crystal; space group; case; method; remark; result
adsorbate-free rutile-type TiO2(110); -; ordered monolayer of the carboxylic acid C12H24O3 (R-COOH → RCOO* + H*, R = 11-hydroxyundecyl, H* on a surface anion), 3.49 molecules per nm², 2 per cell; r2SCAN+rVV10 on rev-vdW-DF2 geometries; "not checked against measurements; sensitive to the slab's thickness"; energy of reaction per attached molecule starting from the unfunctionalised substrate and the gas (negative if downhill) -2.75 eV
amorphous In-Ga-Zn oxide (In:Ga:Zn = 3:1:1); -; "O atom (neighbours Ga at 1.84 Å (which has 4 O), Zn at 2.04 Å (5 O), Zn at 2.17 Å (4 O), In at 2.22 Å (4 O); 2.71 Å from the defect) at an O vacancy (charge 0; the missing O was bonded to 2 In and 2 Zn; nearest metals In at 1.6 Å, In at 1.8 Å, Zn at 2.3 Å, Zn at 2.5 Å and Zn at 3.2 Å)"; LAK ΔSCF on r2SCAN geometries; "not checked against measurements; a learned potential made the glass; includes a lasting rearrangement of the glass"; E_B(O 1s) − ⟨E_B(O 1s, defect-free film)⟩ 0.02 eV
InAs (110) surface, otherwise clean; -; "reaction SiH3* → SiH2* + H* (decomposition of an adsorbed fragment; the group's H moves to a surface In atom that is two bonds from its site, and its Si atom bonds to a surface As atom that is bonded to its site) at two bonded surface atoms (In-SiH3 and As-H), 1.57 nm² cell"; rev-vdW-DF2//r2SCAN+rVV10; not checked against measurements; "E_rxn 0.94 eV; ΔE to the best-site product found 0.69 eV"
reaction Ru(PhEt)(chd)* → Ru(cyclo[C(CHCH3)CHCHCHCHCH])(chd)* + H* on Ru(0001); -; PhEt: ethylbenzene, chd: 1,3-cyclohexadiene; harmonic transition-state theory on optB88-vdW//rev-vdW-DF2; "the same calculation in rev-vdW-DF2 missed its lab check on barriers; an adsorbate's ring lies on the surface, and has nearly left its metal"; log10 of the reverse rate coefficient in s⁻¹ per surface site at 300 °C, for unit coverages of the reacting species -11.6
BP (space group F-43m) doped with Si to 1.3×10²¹ cm⁻³ (3.12% substitution of B); -; periodic array of neutral dopants, at the undoped r2SCAN lattice, no spin-orbit coupling; HSE06 on r2SCAN geometries; this method missed its lab check; "optical effective mass of the undoped host in the rigid-band approximation at the same electron concentration 0.410 m0; bare plasma frequency ω_p of the pristine host under rigid-band n-type doping to the same carrier density 2.12 eV"
antipolar orthorhombic Pbca Hf0.5Zr0.5O2 with cation fractions of 3.12% silicon and 3.12% cerium; -; stress-free, one quasi-random Hf15Zr15SiCeO64 cell; HSE06 on r2SCAN+rVV10 geometries; not checked against measurements; theoretical E_gap (counting any defect levels) 4.0 eV
single interstitial Li atom in a-GeS2; -; charge +1, mean over cells; r2SCAN+rVV10 on r2SCAN geometries; "not checked against measurements; a learned potential made the glass; the guest binds to a flaw of the glass in some cells"; energy barrier to migrate 10 Å from the most stable site 0.37 eV
gas-phase dissociation Ti(OMe)4(NHMe2)⁺ (in loosely held pieces) → Ti(OMe)4 + HNMe2⁺; -; -; ωB97M-V//ωB97X-D3(BJ); "not checked against measurements; DFT may falsely share the charge between the ion's pieces"; E_diss at 0 K 1.27 eV
a-InGaZnO4 (cooling rate 270 K/ps); -; "In atom (bonded to 6 O; 3.38 Å from the defect) at interstitial H (charge +1; as a hydroxyl; nearest metals Ga at 2.4 Å, Zn at 2.5 Å, Ga at 3.2 Å, Ga at 3.3 Å and In at 3.4 Å)"; DFT-r2SCAN; "such values missed their lab check, which had only other elements; a learned potential made the glass; the sign means little, as η is near 1"; "¹¹⁵In quadrupole coupling C_Q (eQV_zz/h) 164 MHz; asymmetry η_Q of the quadrupole coupling tensor 0.92"
GaAs; F-43m; C on Ga's site at the Ga core of the Frank partial of vacancy type, Burgers vector 1/3⟨111⟩, line along ⟨110⟩, fault plane (111), lowest core structure found, one defect per 16.0 Å of line; HSE06 on r2SCAN geometries; not checked against measurements; "most stable charge state at the dislocation core with the Fermi level at mid-gap -1 e; thermodynamically stable defect charge state in bulk, midgap Fermi level 1 e; charge transition level ε(+1/0) in the bulk, relative to the VBM 1.20 eV; charge transition level ε(0/-1) in the bulk, relative to the VBM 1.21 eV"
alpha-Al2O3; R-3c; C on O's site next to interstitial Cu, charge -1, atom: Al with 5 O at 1.84 to 2.30 Å and 1 C at 1.86 Å, 1.9 Å from the defect; DFT-r2SCAN; -; "ground-state Bader charge of Al 2.46 e; Bader charge difference Δq of Al (defective minus pristine crystal) -0.06 e"
sellaite (MgF2); -; Se atom occupying a F lattice site (Se_F); DFT-HSE06; -; "shortest Se–Mg bond length, q = -1 2.35 angstrom; Se off-site displacement, q = -1 0.73 angstrom"
monoclinic ZrO2; P21/c; La–Ti defect pair (La_Zr–Ti_Zr), charge -2, spin 1/2, about C1 symmetry, nucleus: Ti with 7 O at 1.92 to 2.66 Å, part of the defect and with the most spin; DFT-HSE06; not checked against measurements; "nuclear quadrupole coupling constant C_Q of ⁴⁷Ti -56.1 MHz; asymmetry of the EFG tensor 0.44"
the gas-phase dissociative ionization e⁻ + AlMe2(CH2Ph) → AlMe(CH2Ph)⁺ (rearranged) + CH3 + 2 e⁻; -; -; CCSD(T)//ωB97X-D3(BJ); not checked against measurements; thermodynamic threshold (T = 0 K) 9.33 eV
anatase TiO2 co-doped with 1 Dy on Ti and 1 F on O sites per 16 formula units; -; lowest arrangement found, stress-free, space group Pm, the ideal anatase cell's axes a ≤ b; DFT-PBEsol; "the same calculation in PBEsol on the r2SCAN+rVV10 structure missed its lab check; functionals give different space groups"; "electronic dielectric constant along a 6.29; bb component of the electronic dielectric tensor 6.47; electronic (ion-clamped) permittivity along c 5.93"
Si–N bond cleavage in water of the SiON model cluster Si(OSiH3)3–NHSiH3 by OH⁻ accompanied by N(CH3)4⁺; -; 3 further explicit waters, etchant at 1 mol/L, its parts already together, associative path; r2SCAN-D4/SMD//B3LYP-D4; "this method missed its lab check; the change with temperature is unreliable; ωB97M-V's Si-N barriers are far below those from measured etch rates"; common logarithm of the transition-state theory (TST) rate per bond per second with 1 molar pre-associated etchant at 80 °C 5.6